* Si dangling bond bonded to two C atoms and one N atom near the interface between nitrided SiO₂ and 4H-SiC(112̄0), 0.6 Å into the 4H-SiC from interface 1, total charge 0, reaction: Si• + H2 → Si-H + H: r²SCAN (remark: one path at one site in one model; the same calculation in HSE06 missed its lab check) reaction energy (negative = exothermic) 0.55 eV
* O vacancy in the vicinity of the a-InGaZnO₄/a-SiO₂ interface (model no. 2), 5.4 Å into the amorphous SiO2 from interface 1, total charge 0, reaction: Si-Si + a free H atom → Si• + H-Si, or a bridge of H: HSE06 (remark: one path at one site in one model; the start was held apart, and is no minimum; not checked against measurements) reaction energy (negative = exothermic) -1.07 eV
* ordinary Ge–Ge bond in the vicinity of the interface of nitrided GeO₂ with (001) germanium, 1.1 Å into the Ge from interface 2, total charge 0, reaction: among the atoms of Ge-Ge + HF, a step that breaks Ge-Ge and F-H and forms Ge-H, Ge-H and Ge-F: RPBE (remark: one path at one site in one model; not checked against measurements) reaction energy (negative = exothermic) 0.69 eV
* V_O near the a-HfO₂/a-SiO₂ interface, 0.8 Å into the amorphous SiO2 from interface 1, total charge +2, reaction: H in the O vacancy + H on a nearby anion → the vacancy + H2: HSE06 (remark: one path at one site in one model; an end point may not be fully relaxed; may include a change elsewhere in the stack; the path dips below its start; the reactants have a lower arrangement; the products have a lower arrangement; not checked against measurements) reaction energy (negative = exothermic) -0.71 eV
* Si dangling bond with two Si and one O back bonds near the Si(001)/SiO₂ interface, 1.2 Å into the Si from interface 1, total charge 0, reaction: Si• + NH3 → Si-NH2 + H: r²SCAN (remark: one path at one site in one model; the released atom ends up bonded, not free; an end point may not be fully relaxed; the path dips below its end; not checked against measurements) reaction energy (negative = exothermic) -0.25 eV
* •Ga≡N3 defect near the interface of SiO₂ on polar-face GaN, 0.7 Å into the GaN from interface 1, the Ga face, (0001), of GaN against SiO2, total charge 0, reaction: Ga-H + HF → Ga-F + H2: RPBE (remark: one path at one site in one model; the H2 is bound to the site; an end point may not be fully relaxed; the path dips below its end; not checked against measurements) reaction energy (negative = exothermic) -0.50 eV
* •Ga≡N3 defect near the interface of Si₃N₄ on polar-face Al₀.₂₅Ga₀.₇₅N, 0.6 Å into the Al0.25Ga0.75N from interface 1, the metal face, (0001), of Al0.25Ga0.75N against Si3N4, total charge 0, reaction: Ga• + H2 → Ga-H + H: HISS (remark: one path at one site in one model; the released atom ends up bonded, not free; an end point may not be fully relaxed; the path dips below its start; not checked against measurements) reaction energy (negative = exothermic) 0.27 eV
* threefold-coordinated Si atom with one dangling bond and three Si neighbours, near the interface between HfSiO₄ and Si(001), 0.6 Å into the Si from interface 1, the upper (001) face of Si against HfSiO4, total charge 0, reaction: Si• + HF → Si-F + H: r2SCAN+rVV10 (remark: one path at one site in one model; the released atom ends up bonded, not free; not checked against measurements) reaction energy (negative = exothermic) 0.78 eV
* an O vacancy near the interface of Al2O3 on Ge(001), 0.4 Å into the amorphous Al2O3 from interface 1, the upper (001) face of Ge against Al2O3, total charge 0, reaction: among the atoms of the O vacancy + H2, a step that breaks Ge-H, Ge-H and Al-O and forms Ge-H, Ge-H, Ge-O, O-Al, Al-O and Al-H: HSE06 (remark: one path at one site in one model; not checked against measurements) reaction energy (negative = exothermic) 0.56 eV
* normal Al-O bond near the interface of a-Al₂O₃ on a-In₃GaZn₂O₈, 2.8 Å into the amorphous Al2O3 from interface 2, total charge 0, reaction: among the atoms of Al-O + HF, a step that breaks O-Al, Al-O, Al-O and O-H and forms Al-O, Al-O and O-H: HSE06 (remark: one path at one site in one model; not checked against measurements) reaction energy (negative = exothermic) -0.47 eV
* Si2=N• dangling bond near the Si₂N₂O/Si(001) interface, 0.9 Å into the amorphous Si2N2O from interface 1, total charge +1, reaction: N-H + H in a bond of the channel → bare N + H2: r²SCAN (remark: one path at one site in one model; an end point may not be fully relaxed; not checked against measurements) reaction energy (negative = exothermic) 0.55 eV
* regular Si-Si bond near the Si₄O₅N₂/Si(001) interface, 0.1 Å into the amorphous Si4O5N2 from interface 2, total charge +1, reaction: Si-H-Si → Si-Si + H on a nearby anion: HSE06 (remark: one path at one site in one model; an end point may not be fully relaxed; the path dips below its start; the products have a lower arrangement; not checked against measurements) reaction energy (negative = exothermic) 0.02 eV